First-principles data

PBEsol gives Ni2Pd (space group I4/mmm) (spin-restricted) (remark: doubtful) a D(E) averaged from about 0.4 eV below to about 0.4 eV above E_F of 2.045 states/eV per atom. PBE gives Zr2MoSiO8 (space group P-42m) (at 7.5 GPa) a D(E) averaged from about 0.4 eV below to about 0.4 eV above E_F of 0.265 states/eV per atom. r²SCAN gives Pt8Ge3Si5 (space group Pm) (+2% axial strain in the [100] direction) a D(E) averaged from about 0.4 eV below to about 0.4 eV above E_F of 0.258 states/eV per atom, a strain energy per atom of 3.324 meV atom⁻¹ and a σ (uniaxial, tension positive) of 2.839 GPa. PBEsol predicts that Ge2C (space group P3m1) (at 4 GPa) has a D(E) averaged from about 0.4 eV below to about 0.4 eV above E_F of 0.147 states/eV per atom. optB88-vdW gives MoHfSe4 (space group P-3m1) ((0001) biaxial strain, ε = +0.75%) a D(E) averaged from about 0.4 eV below to about 0.4 eV above E_F of 0.191 states/eV per atom. PBE predicts that Ni4Bi3Sb (space group P-3m1) (P-3m1 order with 50% unlike pairs) has a D(E) averaged from about 0.4 eV below to about 0.4 eV above E_F of 0.599 states/eV per atom. r²SCAN gives TiZrHfN3 (space group C2/m) (under biaxial strain of +1% in the (001) plane, other dimensions fixed) a D(E) averaged from about 0.4 eV below to about 0.4 eV above E_F of 0.313 states/eV per atom, a strain energy per atom of 4.064 meV atom⁻¹ and an average in-plane stress (σ_xx + σ_yy)/2 (tensile > 0) of 6.054 GPa. LDA gives WTa3STe7 (space group Pm) a D(E) averaged from about 0.4 eV below to about 0.4 eV above E_F of 0.547 states/eV per atom.